DFT results

## CCCHCC adsorbed on Al/Cu-terminated θ-CuAl2(101)
rev-vdW-DF2 results
shortest bond from adsorbate C to surface Cu: 1.95 Å
shortest bond from adsorbate C to surface Al: 1.98 Å
longest C-C bond length within the adsorbate: 1.44 Å
C-H bond length within the adsorbate: 1.09 Å